First-principles data

aqueous cleavage of the Si-H bond of Si(SiH3)3-H (a cluster model of silicon) by water (helped by F⁻), 3 further explicit waters, etchant at 1 mol/L, associative path by ωB97M-V/SMD//B3LYP-D4 (remark: this method missed its lab check) -> electronic energy of the intermediate relative to the separated reactants (adduct) 39.8 kJ/mol
monoclinic gallium sesquioxide, Fe_Ga–Mg_Ga, charge -1, spin 5/2, on the Ga site with 6 O at a mean 2.00 Å and the Ga site with 6 O at a mean 2.00 Å, about C1 symmetry, nucleus: Mg with 6 O at 2.00 to 2.14 Å, part of the defect, 3.01 Å from the atom with the most spin by HSE06 -> quadrupole coupling eQVzz/h of ²⁵Mg 4.24 MHz, field-gradient asymmetry η 0.36, net spin on the atom (in its Voronoi cell) 0.002 electrons, net s spin on the atom (in its PAW sphere) 0.001 electrons
amorphous oxide with a metal composition of In:Ga:Zn = 1:3:6, Zn atom (with a share of the trapped electrons; neighbours O at 1.96, 2.02 and 2.03 Å; nearest metal Zn at 2.51 Å; 2.81 Å from the defect) at interstitial H (charge -1; as a hydroxyl; nearest metals Zn at 2.3 Å, Zn at 2.3 Å, Zn at 2.6 Å, Zn at 2.7 Å and In at 2.8 Å) by r2SCAN ΔSCF (remark: not checked against measurements; a learned potential made the glass; metals trap two of the electrons, and in HSE06 such forms are almost never as stable as charge +1; without the cell's charged background, about 0.2 eV higher per unit of positive charge) -> core-level Zn 2p binding-energy shift (relative to its element's mean in the defect-free film) 0.04 eV
non-crystalline InGaZnO4, O atom (bonded to 1 Ga and 3 Zn; 3.96 Å from the defect) at an O vacancy with one H 3.5 Å away (charge -1; as H on metal; the missing O was bonded to 3 In and 1 Ga; the metals nearest to the vacant site are In at 1.6 Å, In at 1.8 Å, In at 2.2 Å, Zn at 3.5 Å and Ga at 3.6 Å) by HSE06 on r2SCAN geometries (remark: such values missed their lab check; a learned potential made the glass; metals trap two of the electrons, and in HSE06 such forms are almost never as stable as charge +1) -> quadrupole coupling C_Q of ¹⁷O 1.04 MHz
SiH4(ads) → SiH3(ads) + H(ads) on Mo(110) at an I precoverage of 6.2 nm⁻², 1.12 nm² cell by RPBE//rev-vdW-DF2 (remark: an adsorbed state may be short-lived; the saddle is mainly another motion than the bond's breaking) -> reverse activation barrier from the separately adsorbed products 1.19 eV
reactant complex (RC) of the protolysis WO(CH3O)2Cl2(g) + CH3OH(g) → WO(CH3O)3Cl(g) + HCl(g), singlet by ωB97X-D3(BJ) -> entropy at 298 K and 1 bar relative to the separated reactants -152.6 J/(mol K), total Hirshfeld charge on the first reactant's atoms -0.15 e
metallic silver (Ag) in Fm-3m, P substituting for Ag at the (111) coherent twin boundary by r2SCAN (VASP) -> Bader charge of P (on the site nearest the fault plane) -0.5 e, shortest P-Ag distance (on the site nearest the fault plane) 2.889 Å, displacement of P off its site (on the site nearest the fault plane) 0.00 Å, Bader charge of P (far from the fault) -0.5 e, shortest P-Ag distance (far from the fault) 2.894 Å, displacement of P off its site (far from the fault) 0.00 Å
HfSiO4 in I41/amd, La on Hf's site next to Ti on Hf's site, charge +1, spin 1, about C1 symmetry, nucleus: Si with 4 O at 1.60 to 1.64 Å, 1.64 Å from the atom with the most spin by DD-PBE0 on HSE06 geometries -> net spin on the atom (in its Voronoi cell) -0.008 electrons
AuAl2 in Fm-3m, dissolved K, rich limits set by the pure elements or spontaneous vacancies, ignoring other compounds by r2SCAN (remark: this method missed its lab check; may not be converged with the cell's size; this route is in doubt) -> equilibrium activation energy of diffusion by Al vacancies, from its most stable site (Au-rich) 1.01 eV, equilibrium activation energy of diffusion by Al vacancies, from its most stable site (Al-rich) 1.74 eV
amorphous gallium-zinc oxide (1:2 Ga:Zn), O atom (of a hydroxyl; neighbours Zn at 2.04 Å (which has 4 O), Zn at 2.05 Å (4 O), Zn at 2.12 Å (4 O); H at 0.979 Å; 0.98 Å from the defect) at interstitial H (charge +1; as a hydroxyl; nearest metals Zn at 2.3 Å, Zn at 2.4 Å, Ga at 2.5 Å, Zn at 2.5 Å and Zn at 2.5 Å) by HSE06 on r2SCAN geometries (remark: such values missed their lab check; a learned potential made the glass) -> quadrupole coupling C_Q of ¹⁷O -5.24 MHz, field-gradient asymmetry η 0.59
decomposition CH3OH* → CH3* + OH* on CuAl(001) in its η2 phase (Al/Cu-terminated, axes b < c < a) by rev-vdW-DF2 -> C-O distance in the transition state (breaking bond) 2.10 Å, magnitude of the transition state's imaginary frequency (rigid slab) 417 cm-1, net Bader charge on the adsorbate in the transition state -0.65 e, zero-point correction to the forward barrier -0.15 eV
H/Ge(111) at a coverage of one H on every top-layer Ge atom, etch step (*Ge)SiBr3 + H2O(g) → *GeH + SiBr3(OH)(g) (H2O breaking the last Si-Ge back bond), 1.25 nm² cell by rev-vdW-DF2//r2SCAN+rVV10 (remark: not checked against measurements) -> adsorption energy before reaction (negative if bound) -0.20 eV, reaction energy (from the separated reactants to the separated products) -0.17 eV, reaction energy (from the separated reactants to the adsorbed products, before desorption) -0.52 eV, desorption energy of the gaseous product 0.35 eV